First-principles data

Formula  Space group  System  Theory  Remark  Result
Pb4ZnSeTe4  I4/mmm  -  GFN1-xTB (tight binding)  without LO-TO splitting  ω_max(Γ) 175 cm^-1
MnCrP2  P63/mmc  on the lattice of MnWP2  AM05  -  DOS within ~0.2 eV of EF 0.698 states/eV per atom; spin polarisation of the electronic states near the Fermi level -13.93 %; maximum atom-resolved spin moment 1.810 μB
Fe3CoSi4  R3, no. 146  ε_biax = +3.6% in the (0001) plane  MACE-MPA-0 (machine-learned potential)  -  mean atomic volume 11.2 Å³/atom
C4H2N10O7  Pc, no. 7  -  rVV10  -  shortest bond length from C to its first coordination sphere 1.309 Å; largest C–ligand distance in the first coordination shell 1.451 Å
Y4Zn4AlPb  P4/m, no. 83  ε_biax = -0.8% in the (100) plane  HSE06  -  mean atomic volume 22.5 Å³/atom
Hg2Zn3SSe4  R3m  on the lattice of Cd2Zn3SSe4  HSE06  -  average nearest-neighbour interatomic distance 2.465 Å; average distance from the Hg site to its 4 nearest neighbors 2.599 Å
SrMgSn2Se4  Cmmm, no. 65  -  PET-OMAD-S (machine-learned potential)  without LO-TO splitting  ω_max(Γ) 213 cm^-1
K2CdGeSe3S  P2, no. 3  -  r²SCAN  -  energy per atom referenced to the Cm atomic arrangement 0.617 meV atom⁻¹
Cs2Rb2HgSb2  R-3m, no. 166  -  GGA-PBEsol  -  directionally averaged hole effective mass (harmonic mean) 1.084 m₀; polycrystalline shear modulus in the Voigt-Reuss-Hill approximation 4.56 GPa; Hill-averaged Young's modulus 12.10 GPa; c11 18.50 GPa; c12 7.02 GPa
In4BAs3Sb2  Cm, no. 8  -  MACE-MPA-0 (machine-learned potential)  -  bulk modulus 51 GPa
SrCa4Mg  P4/mmm, no. 123  -  WC  -  c33 23.32 GPa; c44 15.21 GPa; ν_VRH 0.361; isotropic aggregate VP 3.959 km/s; polycrystalline transverse sound velocity 1.845 km/s; Debye temperature (elastic) 184.8 K
NaBaHgBi  F-43m, no. 216  -  GGA-PBEsol  -  ν_VRH 0.318; isotropic aggregate VP 2.422 km/s; polycrystalline transverse sound velocity 1.250 km/s; Debye temperature (elastic) 130.9 K